Simulation summary

With transition-state theory on rev-vdW-DF2//r2SCAN+rVV10, we obtain for the etch step (*GeF)(*Si)2SiF + HF(g) → (*GeF)(*Si)SiF2 + *SiH (HF breaking the Si-Si back bond) on Si₀.₅Ge₀.₅(100)-(2×1):F (one F per dimer atom) (Si site, nearest neighbors before the step: F 1.60 Å, Si 2.35 Å, Si 2.36 Å, Ge 2.47 Å, bond broken: 2.36 Å, cell area: 1.22 nm²) (remark: r2SCAN+rVV10 missed its lab check on barriers; one random arrangement of the alloy) a log10 of the rate of crossing the barrier in s⁻¹ (from the gas at 1 Torr, per free site, 25 °C) of -14.3, a log10 of the rate of crossing the barrier in s⁻¹ (from the gas at 1 Torr, per free site, 250 °C) of -6.8, a log10 of the rate of crossing the barrier in s⁻¹ (from the gas at 1 Torr, per free site, 600 °C) of -2.8, a log10 of the rate constant of crossing the barrier in s⁻¹ (from the adsorbed state, 25 °C) of -12.4, a log10 of the rate constant of crossing the barrier in s⁻¹ (from the adsorbed state, 250 °C) of -1.6 and a log10 of the rate constant of crossing the barrier in s⁻¹ (from the adsorbed state, 600 °C) of 4.2.

Calculations on the etch step (*O)3SiF + ClF3(g) → (*O)2SiF2 + *OClF2 (ClF3 breaking the Si-O back bond) on α-cristobalite SiO₂(101) with a surface fluorine density of 4.9 nm⁻² (supercell cross-section 1.63 nm²) with transition-state theory on HSE06-D3(BJ)//r2SCAN+rVV10 (remark: r2SCAN+rVV10 missed its lab check on barriers; a lower path may exist) yield a log10 of the rate of crossing the barrier in s⁻¹ (from the gas at 1 Torr, per free site, 25 °C) of -12.8, a log10 of the rate of crossing the barrier in s⁻¹ (from the gas at 1 Torr, per free site, 250 °C) of -7.0, a log10 of the rate of crossing the barrier in s⁻¹ (from the gas at 1 Torr, per free site, 600 °C) of -3.8, a log10 of the rate constant of crossing the barrier in s⁻¹ (from the adsorbed state, 25 °C) of -5.0 and a log10 of the rate constant of crossing the barrier in s⁻¹ (from the adsorbed state, 250 °C) of 2.0.

Calculations on the etch step (*Ge)2(*SiF)SiF + HF(g) → (*Ge)2SiF2 + *SiHF (HF breaking the Si-Si dimer bond; Ge in place of two of the site's Si neighbours) on Si(100)-(2×1) slab fully F-capped at the dimers, one F per dimer atom (1.18 nm^2 surface supercell) with transition-state theory on HSE06-D3(BJ)//r2SCAN+rVV10 (remark: r2SCAN+rVV10 missed its lab check on barriers) yield a log10 of the rate of crossing the barrier in s⁻¹ (from the gas at 1 Torr, per free site, 25 °C) of -18.3, a log10 of the rate of crossing the barrier in s⁻¹ (from the gas at 1 Torr, per free site, 250 °C) of -9.1, a log10 of the rate of crossing the barrier in s⁻¹ (from the gas at 1 Torr, per free site, 600 °C) of -4.1, a log10 of the rate constant of crossing the barrier in s⁻¹ (from the adsorbed state, 25 °C) of -11.9 and a log10 of the rate constant of crossing the barrier in s⁻¹ (from the adsorbed state, 250 °C) of -1.4.

Calculations on the etch step CCl4(g) → CCl3 (near the surface, with no covalent bond to it) + Cl (on 1 Al), where the CCl3 is held as a cation (CCl4 breaking its C-Cl bond) on bare (0001) surface of α-Al₂O₃ (1.37 nm^2 surface supercell) with transition-state theory on rev-vdW-DF2//r2SCAN+rVV10 (remark: not checked against measurements) yield a log10 of the rate of crossing the barrier in s⁻¹ (from the gas at 1 Torr, per free site, 250 °C) of 3.4, a log10 of the rate of crossing the barrier in s⁻¹ (from the gas at 1 Torr, per free site, 600 °C) of 2.9, a log10 of the rate constant of crossing the barrier in s⁻¹ (from the adsorbed state, 25 °C) of 6.4, a log10 of the rate constant of crossing the barrier in s⁻¹ (from the adsorbed state, 250 °C) of 9.1 and a log10 of the rate constant of crossing the barrier in s⁻¹ (from the adsorbed state, 600 °C) of 10.4.

With transition-state theory on RPBE//r2SCAN+rVV10, we obtain for the etch step (*N)SiF3 + HCl(g) → *NH + SiClF3(g) (HCl breaking the last Si-N back bond; once the site has reacted with 2 HF) on β-phase Si₃N₄ (0001) surface functionalized with OH at 6.0 groups/nm² and NH at 6.0 groups/nm² (supercell cross-section 1.50 nm²) (remark: r2SCAN+rVV10 missed its lab check on barriers; the reference surface relaxed to a lower form; the surface is metastable, as it has a lower form) a log10 of the rate of crossing the barrier in s⁻¹ (from the gas at 1 Torr, per free site, 25 °C) of -18.1, a log10 of the rate of crossing the barrier in s⁻¹ (from the gas at 1 Torr, per free site, 250 °C) of -9.4 and a log10 of the rate of crossing the barrier in s⁻¹ (from the gas at 1 Torr, per free site, 600 °C) of -4.7.

Calculations on the reaction SiHCl3(g) → SiCl3* + H* (dissociative adsorption) at the two atoms of one dimer (bare Ge and bare Ge) on otherwise H-covered Ge(001)-2×1 (2.56 nm² cell) with transition-state theory on rev-vdW-DF2//r2SCAN+rVV10 (remark: r2SCAN+rVV10 missed its lab check on barriers) yield a log10 of the rate of crossing the barrier in s⁻¹ (from the gas at 1 Torr, per free site, 300 °C) of -1.4, a log10 of the rate of crossing the barrier in s⁻¹ (from the gas at 1 Torr, per free site, 400 °C) of -1.0, a log10 of the rate of crossing the barrier in s⁻¹ (from the gas at 1 Torr, per free site, 500 °C) of -0.7, a log10 of the rate constant of crossing the barrier in s⁻¹ (from the adsorbed state, 300 °C) of 6.8, a log10 of the rate constant of crossing the barrier in s⁻¹ (from the adsorbed state, 400 °C) of 7.5 and a log10 of the rate constant of crossing the barrier in s⁻¹ (from the adsorbed state, 500 °C) of 8.1.

With transition-state theory on ωB97M-V//r2SCAN+rVV10, we obtain for the reaction H2(g) + C2H5* → H* + C2H6(g) (exchange with a surface group; the molecule's H atom bonds to the surface group's C atom, and the rest of the molecule stays on the surface) at a surface Ga atom on GaN(0001) with H background coverage around the reaction site (0.75 ML H coverage, H on an adjacent Ga, 1.05 nm² surface cell) (remark: not checked against measurements) a log10 of the rate of crossing the barrier in s⁻¹ (from the gas at 1 Torr, per free site, 700 °C) of -1.9, a log10 of the rate of crossing the barrier in s⁻¹ (from the gas at 1 Torr, per free site, 900 °C) of -0.9 and a log10 of the rate of crossing the barrier in s⁻¹ (from the gas at 1 Torr, per free site, 1100 °C) of -0.2.

With transition-state theory on ωB97M-V//r2SCAN+rVV10, we obtain for the reaction PH3(g) + CH3* → PH2* + CH4(g) (exchange with a surface group; the molecule's H atom bonds to the surface group's C atom, and the rest of the molecule stays on the surface) at a surface Ga atom on otherwise bare GaAs(110) (neighbouring As site occupied by H, cell area 1.35 nm²) (remark: not checked against measurements) a log10 of the rate of crossing the barrier in s⁻¹ (from the gas at 1 Torr, per free site, 400 °C) of -2.6, a log10 of the rate of crossing the barrier in s⁻¹ (from the gas at 1 Torr, per free site, 550 °C) of -1.8, a log10 of the rate of crossing the barrier in s⁻¹ (from the gas at 1 Torr, per free site, 700 °C) of -1.1, a log10 of the rate constant of crossing the barrier in s⁻¹ (from the adsorbed state, 400 °C) of 1.7, a log10 of the rate constant of crossing the barrier in s⁻¹ (from the adsorbed state, 550 °C) of 3.6 and a log10 of the rate constant of crossing the barrier in s⁻¹ (from the adsorbed state, 700 °C) of 4.8.